First-principles data

Task: estimate the PBEsol result for tetragonal Rh2CoAl2 (I4/mmm, no. 139).
Answer: near-Fermi-level density of states (DOS, window half-width ≈ 0.2 eV) 1.028 states/eV per atom, spin polarization around the Fermi energy -60.34 % and largest local magnetic moment (spin contribution) 1.852 μ_B

Q: What does LDA give for hexagonal Ti4SnSb (P-6m2, no. 187)?
A: The near-Fermi-level density of states (DOS, window half-width ≈ 0.2 eV) is 1.161 states/eV per atom.

Task: estimate the MGGAC result for tetragonal Fe6CoPt2Rh (P4mm, no. 99).
Answer: near-Fermi-level density of states (DOS, window half-width ≈ 0.2 eV) 0.573 states/eV per atom, spin polarization around the Fermi energy -54.63 % and largest local magnetic moment (spin contribution) 3.301 μ_B

Task: estimate the LDA result for MgHg2Te3 (P-3m1).
Answer: near-Fermi-level density of states (DOS, window half-width ≈ 0.2 eV) 0.553 states/eV per atom

Q: What does HSEsol give for phi-AgIn2 (+0.5% uniaxial strain parallel to [110])?
A: The near-Fermi-level density of states (DOS, window half-width ≈ 0.2 eV) is 0.304 states/eV per atom.

Task: estimate the HSE06 result for rhombohedral HfCoNiSi3 (R3m, no. 160) (+1.5% biaxial strain parallel to (0001)).
Answer: near-Fermi-level density of states (DOS, window half-width ≈ 0.2 eV) 0.245 states/eV per atom

Task: estimate the r2SCAN result for monoclinic Sr2Au2InGa5 (C2, no. 5).
Answer: near-Fermi-level density of states (DOS, window half-width ≈ 0.2 eV) 0.353 states/eV per atom, G_VRH 30.48 GPa, E_Hill 79.35 GPa, Poisson's ratio νH in the Hill approximation 0.302, polycrystalline longitudinal elastic wave velocity vl 3.702 km s⁻¹ and polycrystalline transverse sound velocity 1.972 km s⁻¹

Q: What does PBEsol+SOC give for cubic UPd4Al (F-43m, no. 216) (remark: doubtful: a missing or small moment may come from starting with too little spin, or none)?
A: The near-Fermi-level density of states (DOS, window half-width ≈ 0.2 eV) is 1.737 states/eV per atom.

Task: estimate the HSE06 result for rhombohedral La2Rh3Al (R-3m, no. 166).
Answer: near-Fermi-level density of states (DOS, window half-width ≈ 0.2 eV) 0.271 states/eV per atom, G_VRH 43.79 GPa, E_Hill 116.6 GPa, elastic modulus C11 187.9 GPa, elastic modulus C12 48.73 GPa and elastic modulus C13 85.76 GPa

Q: What does r2SCAN give for Y2VCo2 (Immm) (on the lattice of Y2TaCo2)?
A: The near-Fermi-level density of states (DOS, window half-width ≈ 0.2 eV) is 1.195 states/eV per atom.

Q: What does LDA give for tetragonal HfCo4Zn2Ge (P4/mmm, no. 123)?
A: The near-Fermi-level density of states (DOS, window half-width ≈ 0.2 eV) is 0.416 states/eV per atom.

Q: What does r2SCAN give for Au2AgSn (P4/mmm)?
A: The near-Fermi-level density of states (DOS, window half-width ≈ 0.2 eV) is 0.269 states/eV per atom, the mean carrier speed at the Fermi energy is 10.42 10⁵ m/s, the G_VRH is 21.64 GPa, the E_Hill is 60.63 GPa, the elastic modulus C11 is 109.4 GPa and the elastic modulus C12 is 94.79 GPa.

Task: estimate the r2SCAN result for cubic Pt6GaSn (Fm-3m, no. 225).
Answer: near-Fermi-level density of states (DOS, window half-width ≈ 0.2 eV) 0.487 states/eV per atom

Task: estimate the HSE06 result for tetragonal La2Li3AlSn4 (P-4m2, no. 115) (in the La2Ag3AlSn4 lattice).
Answer: near-Fermi-level density of states (DOS, window half-width ≈ 0.2 eV) 0.102 states/eV per atom

Task: estimate the mBEEF result for Au7Al (Fm-3m).
Answer: near-Fermi-level density of states (DOS, window half-width ≈ 0.2 eV) 0.285 states/eV per atom

Q: What does PBEsol give for cubic AgAl (P213, no. 198)?
A: The near-Fermi-level density of states (DOS, window half-width ≈ 0.2 eV) is 0.214 states/eV per atom.

Task: estimate the r2SCAN result for Ag3InSe2 (R32) (on the lattice of Ag3AuSe2).
Answer: near-Fermi-level density of states (DOS, window half-width ≈ 0.2 eV) 0.590 states/eV per atom

Q: What does PBEsol give for cubic HfFe5 (F-43m, no. 216) ((001) biaxial strain, ε∥ = +2%, ε⊥ = 0)?
A: The near-Fermi-level density of states (DOS, window half-width ≈ 0.2 eV) is 0.788 states/eV per atom, the spin polarization around the Fermi energy is -20.75 %, the largest local magnetic moment (spin contribution) is 2.826 μ_B, the magneto-crystalline anisotropy energy per atom (positive values indicate an easy axis) is -0.015 meV atom⁻¹, the MAE density (easy axis if positive) is -0.187 MJ/m³ and the orbital magnetic moment of the most magnetic element is 0.049 μ_B.

Q: What does r²SCAN-L give for anti-NiAs-type NbN?
A: The near-Fermi-level density of states (DOS, window half-width ≈ 0.2 eV) is 0.193 states/eV per atom and the mean carrier speed at the Fermi energy is 4.228 10⁵ m/s.

Q: What does EV93 give for monoclinic Mn3Fe2Co2 (Cm, no. 8)?
A: The near-Fermi-level density of states (DOS, window half-width ≈ 0.2 eV) is 1.321 states/eV per atom, the spin polarization around the Fermi energy is 11.71 % and the largest local magnetic moment (spin contribution) is 2.341 μ_B.

Task: estimate the r2SCAN result for monoclinic Y2Cr2Si3 (C2/m, no. 12).
Answer: near-Fermi-level density of states (DOS, window half-width ≈ 0.2 eV) 0.606 states/eV per atom

Q: What does rSCAN give for cubic Fe4Ti3Si (Im-3m, no. 229)?
A: The near-Fermi-level density of states (DOS, window half-width ≈ 0.2 eV) is 0.111 states/eV per atom.

Task: estimate the PBEsol+U+SOC result for tetragonal YCu2GeP (I4mm, no. 107).
Answer: near-Fermi-level density of states (DOS, window half-width ≈ 0.2 eV) 0.447 states/eV per atom

Task: estimate the revTPSS result for tetragonal Sc2TiNbGe2 (P-4m2, no. 115).
Answer: near-Fermi-level density of states (DOS, window half-width ≈ 0.2 eV) 0.823 states/eV per atom